| crystal | space group | functional | remark | result | experiment |
|---|---|---|---|---|---|
| SrNi12B6 | R-3m, #166 | r²SCAN | - | rigidity modulus 103.6 GPa; Young's modulus E 262 GPa | - |
| K2BaW2O8 | R-3m, #166 | r²SCAN | - | electronic part of the relative permittivity (ε_el) 2.85; lowest optical phonon frequency ω_opt(Γ) -25 cm^-1; highest optical phonon frequency for q → 0 including the nonanalytic term 952 cm^-1 | - |
| KGe3P3 | Pmc21, #26 | r2SCAN+rVV10 | without LO-TO splitting | highest-frequency Γ mode without LO–TO splitting 400 cm^-1 | - |
| CsLiMgAs | P-3m1, #164 | r²SCAN | - | magnetization M 0.00 μB per atom | - |
| RuO2 | P42/mnm | r²SCAN | - | total solar absorptance of a smooth, flat surface 57 %; daylight transmittance at a film thickness of 200 nm 0.0 % | - |
| NaZnBN2 | I-4m2, #119 | a calculation of effective masses (r2SCAN on HSE06's structure, without spin-orbit coupling) | - | m_h* along the lightest direction 0.61 m0; m_h* along the heaviest direction 1.27 m0; separation ΔE between the top valence band and the next lower band at the hole band edge 0.00 eV; smallest r²SCAN direct gap between the first and second conduction bands near the band edge 3.13 eV; smallest energy separation to the next band among states near the valence band maximum 0.00 eV | - |
| Nb2In7C | R3m, #160 | r2SCAN, from the optical spectrum | - | plasma frequency of the conduction electrons 5.03 eV | - |
| Li4SrSb2 | R-3m, #166 | r²SCAN | - | formation energy -0.92 eV/atom | - |
| Ag2ZnTeI2 | Imm2, #44 | r2SCAN+rVV10 | - | theoretical smallest direct gap 1.72 eV | - |
| InGa2AsTe3 | Cm | r2SCAN+rVV10 | - | magnetization M 0.00 μB per atom | - |
| antifluorite magnesium silicide | - | r²SCAN | - | calculated density 2.00 g/cm^3; formation energy with respect to competing phases -85 meV atom⁻¹; atomisation energy per atom 2.90 eV/atom | density 1.99 g/cm³ (cubic, 298 K) |
| Al2CO (aluminum monoxycarbide) | Pmc21, #26 | r²SCAN | - | volume 11.1 Å3/atom | - |
| RbKO | P4/nmm, #129 | the Bethe-Salpeter equation (on r2SCAN's bands) | - | S_1 exciton binding energy (BSE) 0.558 eV; splitting between the lowest singlet and the lowest bright exciton 305 meV; total oscillator strength of the first bright excitonic transition 1.56 per nm³; first bright exciton's oscillator strength in its most strongly absorbed polarisation 2.3 per nm³ | - |
| Cs2Ge2Br3Cl3 | P1, #1 | r2SCAN+rVV10 | - | magnetization M 0.00 μB per atom | - |
| AgBr | P4/nmm | vdW-DF-cx | - | calculated density 6.61 g/cm^3 | AgBr (face centered cubic, Fm-3m): density 6.47 g/cm³ |
| SrPd2Ga | R-3m, #166 | r²SCAN | - | magnetization M 0.00 μB per atom | - |
| Y3Si2C2 | Cmmm, #65 | r²SCAN | - | calculated density 4.39 g/cm^3; formation energy with respect to competing phases 75 meV atom⁻¹; atomisation energy per atom 5.89 eV/atom; density of states at the Fermi level 0.50 per eV per atom | - |
| CsBrF2 | P4/mmm | HSE06 | - | theoretical smallest direct gap 4.21 eV | - |
| Ba3In2WO9 | P-3m1, #164 | r²SCAN | - | electronic part of the relative permittivity (ε_el) 4.49; lowest optical phonon frequency ω_opt(Γ) 34 cm^-1; highest optical phonon frequency for q → 0 including the nonanalytic term 824 cm^-1 | - |
| Pb3TiO6 | Pm | r²SCAN | - | formation energy -1.78 eV/atom | - |
| CsMgI3 | P63/mmc | r²SCAN | - | maximum phonon frequency ω_max at the Gamma point (no NAC) 267 cm^-1; frequency ω of the phonon with the highest Raman intensity 114 cm^-1; differential Raman cross-section per unit volume of the most intense peak above 50 cm⁻¹ 234.5 10⁻⁹ per cm and steradian; differential Raman cross-section per unit volume summed over all non-LO lines above 50 cm⁻¹ 363.5 10⁻⁹ per cm and steradian; strongest-peak-to-total Raman area ratio A_peak/A_total 64 % | - |
| CdInAsS | R3m | r2SCAN+rVV10 | - | calculated density 5.21 g/cm^3; formation energy with respect to competing phases 20 meV atom⁻¹; atomisation energy per atom 3.08 eV/atom | - |
| LiCaRhH6 | F-43m, #216 | r²SCAN | - | calculated density 3.05 g/cm^3; formation energy with respect to competing phases -30 meV atom⁻¹; atomisation energy per atom 3.14 eV/atom | - |
| NaRe2O6 | Fm-3m | linear response in r2SCAN | - | dimensionless e-ph coupling constant 0.20 | - |